DFT results

## LaPdSb (P63mc), (10-12) surface
r2SCAN+rVV10 results
specific surface energy: 1.05 J/m²

## CaC2-type barium peroxide, (001) facet
r2SCAN+rVV10 results
specific surface energy: 0.49 J/m²

## uranium trisilicide (Pm-3m, cubic), (111) facet
r²SCAN results
specific surface energy: 1.49 J/m²

## BaCa3Au4 (P4/mmm, tetragonal), (001) facet
GGA-PBE results
specific surface energy: 0.53 J/m²